Calculated properties

r2SCAN gives a neutral phosphorus-site vacancy (site 2 of 3) in InAl5P3As3 (P3m1) (vs. pure elements, 36 atoms/cell) a ΔEf of 1.95 eV.